formula & space group & case & functional & remark & result \\
\hline
hafnium carbide (HfC) & Fm-3m & in shear on (111) along [11-2], other stresses relaxed & r²SCAN & past the first instability in r2SCAN & distance between the Hf-C neighbours that the load stretches most (at 42% shear strain) 2.692 Å; distance between the Hf-C neighbours that the load stretches most (at 45.5% shear strain) 2.734 Å; distance between the Hf-C neighbours that the load stretches most (at 49% shear strain) 2.776 Å \\
MgZnO2 (Pmc21) with Nb on 6.25% of the Zn sites (1.3×10²¹ cm⁻³) & - & ordered alloy, periodic array of neutral dopants, at the undoped r2SCAN lattice, no spin-orbit coupling & HSE06 on r2SCAN geometries & not checked against measurements & Fermi level above the conduction band edge (undoped host with as many electrons in rigid bands) 1.103 eV; density of states at the Fermi level (undoped host with as many electrons in rigid bands) 2.2e+21 per eV per cm³ \\
amorphous Ga-Zn oxide (Ga:Zn = 2:1) & - & Ga atom (with a share of the trapped electrons; neighbours O at 1.94, 1.94 and 2.23 Å; H at 1.76 Å; nearest metal Ga at 2.50 Å; 1.74 Å from the defect) at an O vacancy with one H 3.0 Å away (charge -1; as H on metal; the missing O was bonded to 2 Ga and 2 Zn; the metals nearest to the vacant site are Ga at 1.1 Å, Ga at 1.7 Å, Zn at 2.5 Å, Ga at 3.2 Å and Zn at 3.4 Å) & r²SCAN & a learned potential made the glass; metals trap two of the electrons; includes a lasting rearrangement of the glass & gain of s electrons in the atom's sphere (relative to the same atom without the defect) 0.10 \\
gas-phase ion-pair formation e⁻ + Sc(OH)(OiPr)2 → Sc(OiPr)2⁺ + OH⁻ + e⁻ & - & - & PBE0-D3(BJ)//ωB97X-D3(BJ) & not checked against measurements & thermochemical threshold energy at 0 K 9.16 eV \\
zincblende SiGe & F-43m & silicon-site niobium (Nb_Si), an ordered alloy, charge +1, atom: Ge with 3 Si at 2.47 Å and 1 Nb at 2.82 Å, 2.8 Å from the defect & r2SCAN ΔSCF & such values missed their lab check; one k-point can split like atoms by about 0.3 eV & core-level Ge 2p binding-energy shift (relative to the perfect crystal) 0.06 eV; initial-state part of the Ge 2p shift (relative to the perfect crystal) 0.12 eV; final-state (screening) part of the Ge 2p shift (relative to the perfect crystal) -0.06 eV \\
ferroelectric orthorhombic hafnium oxide & - & zirconium–scandium defect pair (Zr_Hf–Sc_Hf), charge 0, spin 1/2, about C1 symmetry, nucleus: Sc with 7 O at 2.11 to 2.30 Å, part of the defect, 2.16 Å from the atom with the most spin & DD-PBE0 on HSE06 geometries & the electron may be partly the host's own & net spin on the atom (in its Voronoi cell) -0.010 electrons \\
GaN(10-10), with one NH2 on each top Ga and one H on each top N & - & band of the bend of NH bonded to three Ga (the higher in wavenumber of 2 such; one mode per cell) at the reacting site before the step N-H* + SiMe3(NMe2) → N-SiMe3* + HNMe2, 1.0 nm² cell & r2SCAN+rVV10 & - & harmonic wavenumber 1036 cm-1; harmonic wavenumber with D in place of H 773 cm-1 \\
a shorted capacitor of polar (Pca21) Hf0.5Zr0.5O2 (001) between Ti-ended TiB2(0001) electrodes & - & 8 cation planes thick, ordered alloy, AlB2-type TiB2 strained to fit the film, abrupt single-domain model, polarization counted from cubic fluorite, polarized from bottom to top, with one O moved from the film's outermost layer into the electrode at the bottom interface, one per 79 Å², neutral cell & r2SCAN+rVV10 & not checked against measurements & distance from the emptied site to the nearest Zr (after relaxation) 2.08 Å; distance from the emptied site to the nearest Ti (after relaxation) 2.11 Å; distance from the emptied site to the nearest O (after relaxation) 2.62 Å; distance from the emptied site to the nearest B (after relaxation) 2.68 Å; distance from the moved O to the nearest Ti (after relaxation) 1.91 Å; distance from the moved O to the nearest B (after relaxation) 1.43 Å \\
N on O's site in amorphous Ga-Zn oxide (Ga:Zn = 1:1) & - & mean over sites & r²SCAN & a learned potential made the glass; not checked against measurements, and a related check on crystals missed; a single hole may be bound too weakly & effective correlation energy U 0.65 eV \\
pristine (100) face of MgO & - & ordered monolayer of C6H6O (R-OH → RO* + H*, R = phenyl, H* on a surface anion), 3.79 molecules per nm², 2 per cell & optB88-vdW on rev-vdW-DF2 geometries & not checked against measurements; protons moved, so the layer isn't quite the equation's product & reaction energy per molecule (from the uncoated surface and the gas, negative if favourable) -1.33 eV \\
fluorine-passivated Si(100)-2×1 surface with one fluorine atom on each dimer atom & - & etch step (*Si)SnF3 → *SiF + SnF2(g) (SnF2 leaving; once the site has reacted with 2 F2; Sn in place of the reacting Si atom), 1.18 nm² cell & r2SCAN+rVV10 & not checked against measurements; may include the relief of strain in an etched pit & reaction energy (to the adsorbed products, before desorption) -0.76 eV \\
first TS of the aqueous Si(OH)3-OSiH3 + H3PO4 reaction (Si-O bond breaking, cluster model of SiO2) & - & 6 further explicit waters, etchant at 1 mol/L, associative path; at this point: Si-O forms & B3LYP-D4/C-PCM & - & Si-O distance (bond to the leaving group) 1.673 Å; magnitude of the imaginary frequency 124 cm-1; Si-O distance (forming bond) 2.217 Å; angle between the forming bond and the bond to the leaving group 175 degrees \\
V adatom on V(110) & - & - & GGA-PBEsol & the same calculation in r2SCAN+rVV10 missed its lab check on barriers; functionals disagree on its spin & hopping diffusion barrier in the easiest direction 0.128 eV \\
monoclinic zirconia & - & lanthanum–gallium defect pair (La_Zr–Ga_Zr), charge -1, spin 1/2, about C1 symmetry, nucleus: Zr with 7 O at 2.07 to 2.22 Å, 2.18 Å from the atom with the most spin & PBEsol on HSE06 geometries & this charge is never the stable one; the isotropic part lacks core polarization & axial ⁹¹Zr hyperfine coupling b (A∥ = a + 2b) 0.24 MHz \\
prereaction complex for gas-phase formation of MoF4 and HCl from MoClF3 and HF by protonolysis & - & triplet & r2SCAN-D4//ωB97X-D3(BJ) & not checked against measurements & enthalpy at 298 K relative to the separated reactants -39.2 kJ/mol \\
amorphous In-Ga oxide (In:Ga = 2:1) & - & Ga atom (neighbours O at 1.90, 1.97, 2.00, 2.00, 2.03 and 2.03 Å; nearest metal In at 2.87 Å), defect-free, quenched sample 3 & LAK ΔSCF on r2SCAN geometries & not checked against measurements; a learned potential made the glass & core-level Ga 2p binding-energy shift (relative to its element's mean in the defect-free film) -0.67 eV \\
Ru(0001) + 1/4 ML O (hcp hollows, 2×2) & - & band of the antisymmetric deformation of CH3 bonded to N (mixed with the umbrella of CH3 bonded to N; the higher in wavenumber of 2 such; 15 modes per cell) at the reacting site after the step Ti(NMe2)4 → Ti(NMe2)3* + NMe2*, 1.0 nm² cell & r2SCAN+rVV10 & not checked against measurements; the product may have lower forms & infrared intensity (per cell, field normal to the surface) 17 km/mol \\
SiH3Cl* → SiH3* + Cl* on the Si-terminated MnP-type RhSi(011) surface (b < a < c setting) with 12.6 Si nm⁻² preadsorbed & - & 1.58 nm² cell & optB88-vdW//rev-vdW-DF2 & the same calculation in rev-vdW-DF2 missed its lab check on clean surfaces' barriers; the search may have missed a lower arrangement of the layer & activation barrier from the adsorbed reactant 0.53 eV; energy of the transition state relative to the gas-phase reactant 0.11 eV \\
4H-silicon carbide & - & carbon–silicon defect pair (C_i–Si_C), in its lowest form at each charge & DD-r2SCAN & not checked against measurements & lowest principal value of the elastic dipole (positive if it expands the crystal) (charge 0) 14.4 eV; middle principal value of the elastic dipole (positive if it expands the crystal) (charge 0) 31.8 eV; highest principal value of the elastic dipole (positive if it expands the crystal) (charge 0) 57.6 eV \\
Ni substituting for Al at the Σ9 (221)[1-10] symmetric tilt grain boundary in CsCl-type RuAl & - & substituting for Al 1.7 Å from the boundary plane, one solute atom per 0.80 nm² & r²SCAN & not checked against measurements & segregation energy from a substitutional site in bulk RuAl (negative if bound) -0.20 eV \\
a single Cu adatom on Rh(111) with a quarter monolayer of O & - & - & transition-state theory on r2SCAN+rVV10 & not checked against measurements; the program warned about an electronic state; the slab's magnetism may be an artefact; the added element's arrangement is assumed; the prefactor is assumed, and may be tenfold off & rate per path of hopping in the easiest direction (25 °C) 34000 s⁻¹; rate per path of hopping in the easiest direction (100 °C) 1.9e+06 s⁻¹; rate per path of hopping in the easiest direction (250 °C) 2.1e+08 s⁻¹; rate per path of hopping in the easiest direction (400 °C) 3.1e+09 s⁻¹ \\
C & Fd-3m & interstitial Cu, charge -2, 1 unpaired electron & r²SCAN & - & distance from Cu to C (the 4th nearest C) 1.80 Å; stretching force constant between Cu and C (the 4th nearest C) 17.2 eV/Å²; distance from Cu to C (the 5th nearest C) 2.01 Å; stretching force constant between Cu and C (the 5th nearest C) 4.6 eV/Å² \\
Co(acac)2 adsorbed on Si-terminated CoSi2(111) precovered with 4.7 I per nm² & - & 1.49 nm² cell, acac: acetylacetonate & RPBE//rev-vdW-DF2 & the same calculation in rev-vdW-DF2 missed its lab check on clean surfaces; it binds differently on the clean surface & change in adsorption energy from the clean surface (positive if weaker) -0.14 eV \\
A-lanthanum oxide & - & hydrogen–zirconium defect pair (H_i–Zr_La), charge 0, on the O site with 4 La at 2.37 to 2.45 Å, atom: Zr with 6 O at 2.10 to 2.20 Å, part of the defect & r²SCAN & - & Bader charge of Zr (ground state) 2.60 e \\
amorphous In-Ga-Zn oxide (In:Ga:Zn = 1:4:1) & - & Ga atom (bonded to 5 O; 3.42 Å from the defect) at an O vacancy (charge +2; the missing O was bonded to 2 Ga and 1 Zn; nearest metals Ga at 1.9 Å, Zn at 2.1 Å, Ga at 2.6 Å, Ga at 3.4 Å and Ga at 3.4 Å) & r²SCAN & not checked against measurements; a learned potential made the glass; includes a lasting rearrangement of the glass; without the cell's charged background, about 0.2 eV higher per unit of positive charge; with the core hole its sign may differ & initial-state Ga 1s binding-energy shift (relative to its element's mean in the defect-free film) -0.14 eV; initial-state Ga 1s binding-energy shift (relative to the same atom without the defect) 0.04 eV \\
indium gallium oxide (amorphous, 1 In per 2 Ga) & - & O atom (bonded to 2 In and 1 Ga; 3.13 Å from the defect) at an O vacancy (charge +2; the missing O was bonded to 1 In and 2 Ga; nearest metals Ga at 1.8 Å, In at 2.1 Å, Ga at 2.6 Å, Ga at 3.2 Å and In at 3.3 Å) & r²SCAN & such values missed their lab check; a learned potential made the glass; includes a lasting rearrangement of the glass & quadrupole coupling C_Q of ¹⁷O 5.22 MHz; field-gradient asymmetry η 0.54 \\
AgCl surface with (100) orientation & - & reaction Ag* + PMe3(g) → Ag(PMe3)* at a top Ag atom (originally bonded to 4 Cl), 1.81 nm² cell & HSE06-D3(BJ)//r2SCAN+rVV10 & not checked against measurements; the whole slab distorted, so it may not be the real surface & reaction energy of the ligand's uptake -1.48 eV \\
amorphous Y2O3 network & - & one Ar atom, at one cell's lowest site, centred 2.04 Å from the nearest atom of the undisturbed glass, closest contact Ar to O 2.91 Å & PBE0-D3(BJ) on r2SCAN+rVV10 geometries & not checked against measurements; a learned potential made the glass; bonds of the glass change & solution energy (from the free gas, negative if bound) 0.46 eV \\
gallium zinc oxide (amorphous, 5 Ga per 1 Zn) & - & O atom (bonded to 3 Ga; 2.60 Å from the defect) at interstitial H (charge -1; as H on metal; nearest metals Ga at 1.5 Å, Ga at 2.5 Å, Ga at 2.8 Å, Ga at 2.9 Å and Ga at 2.9 Å) & r²SCAN & such values missed their lab check; a learned potential made the glass; usually not the lowest form at this charge; includes a lasting rearrangement of the glass & quadrupole coupling C_Q of ¹⁷O 6.40 MHz; field-gradient asymmetry η 0.33 \\
wurtzite ZnO with Na on 8.33% of the cation sites and compensating vacancies on 4.17% of the O sites & - & stress-free, one quasi-random Zn44Na4O46 cell, uniform polarization reversal through the layered hexagonal structure & DFT-LDA & not checked against measurements & switching barrier 92.4 meV per formula unit; energy of the reversed state relative to the start, with the dopants left in place -4.3 meV per formula unit; spontaneous polarization (half the charge switched along c) 81.6 μC/cm² \\
bixbyite indium oxide & - & nitrogen–gallium defect pair (N_O–Ga_In), charge 0, spin 1/2, on the In site with 6 O at a mean 2.19 Å, about C1 symmetry, nucleus: Ga with 4 O at 1.97 to 2.25 Å and 1 N at 2.00 Å, part of the defect, 2.0 Å from the atom with the most spin & HSE & - & quadrupole coupling eQVzz/h of ⁶⁹Ga -18.9 MHz; field-gradient asymmetry η 0.23; net spin on the atom (in its Voronoi cell) -0.009 electrons; net s spin on the atom (in its PAW sphere) -0.007 electrons; net p spin on the atom (in its PAW sphere) -0.008 electrons; net d spin on the atom (in its PAW sphere) 0.002 electrons \\
aqueous [Sc(C6H4O2)(H2O)4]⁺ & - & octahedral, singlet, ligand bound by 2 phenolic O; ligand, in any protonation state: catecholate & B3LYP-D4/C-PCM with no outer waters & - & shortest bond length from Sc to the ligand's phenolic O 2.005 Å; longest bond length from Sc to the ligand's phenolic O 2.019 Å; shortest bond length from Sc to water 2.193 Å; longest bond length from Sc to water 2.214 Å \\